Calculated properties

* Sc2Mn3Al2B3 (C2/m): DFT-r2SCAN density 4.26 g/cm³, energy above competing phases 202 meV/atom, cohesive energy 4.72 eV/atom, states at Fermi level 0.41 per eV per atom
* YIn3O6 (No. 206): DFT-r2SCAN density 6.47 g/cm³, energy above competing phases 41 meV/atom, cohesive energy 5.15 eV/atom
* TaRh3Ge3 (No. 6): DFT-r2SCAN density 10.82 g/cm³, energy above competing phases 126 meV/atom, cohesive energy 5.59 eV/atom, states at Fermi level 0.50 per eV per atom
* AuSb4P5 (No. 2): r2SCAN+rVV10 density 5.80 g/cm³, energy above competing phases 72 meV/atom, cohesive energy 3.24 eV/atom, states at Fermi level 0.14 per eV per atom
* CuCo3O4 (No. 12): r2SCAN+U density 5.45 g/cm³, energy above competing phases 108 meV/atom
* MoMn2As2 (C2/m): r2SCAN+rVV10 density 7.49 g/cm³, cohesive energy 4.15 eV/atom, states at Fermi level 0.42 per eV per atom
* Hf4Mn3Zn6 (R-3m): DFT-r2SCAN density 10.05 g/cm³, cohesive energy 3.59 eV/atom, states at Fermi level 0.478 per eV per atom
* CrNiC (No. 26): DFT-r2SCAN density 7.13 g/cm³, energy above competing phases 164 meV/atom, cohesive energy 5.09 eV/atom, states at Fermi level 0.32 per eV per atom
* Sr3IrO5 (No. 58): DFT-r2SCAN density 6.76 g/cm³, energy above competing phases 24 meV/atom, cohesive energy 5.33 eV/atom, states at Fermi level 0.23 per eV per atom
* As2Se3 (C2/m): DFT-r2SCAN density 5.02 g/cm³, energy above competing phases 30 meV/atom, cohesive energy 2.77 eV/atom [experimental value: As2Se3 (amorphous, glass): density = 4.69 g/cm³; As2Se3 (phase not stated): cohesive energy = 2.93 eV per atom (heats of formation)]
* Li3WO4(OH) (No. 9): DFT-r2SCAN density 5.06 g/cm³, cohesive energy 5.08 eV/atom
* Fe5Pd (No. 123): DFT-r2SCAN density 8.63 g/cm³, energy above competing phases 13 meV/atom, cohesive energy 4.60 eV/atom, states at Fermi level 0.70 per eV per atom
* Zn2SnO3(CO3) (P2/m): r2SCAN+rVV10 density 5.41 g/cm³, energy above competing phases 74 meV/atom, cohesive energy 4.82 eV/atom
* Nb5Tc3O23 (No. 146): DFT-r2SCAN density 4.02 g/cm³, energy above competing phases 28 meV/atom, cohesive energy 5.94 eV/atom
* Ti2Pt3Ag (No. 26): DFT-r2SCAN density 13.83 g/cm³, energy above competing phases 67 meV/atom, cohesive energy 5.66 eV/atom, states at Fermi level 0.39 per eV per atom
* CuAlCrO4 (C2/c): r2SCAN+U density 5.02 g/cm³, energy above competing phases 22 meV/atom